{"compound": "Zr2SbN2", "space_group": "I4/mmm", "method": "r2SCAN+rVV10", "heat of formation [eV per atom]": -1.42}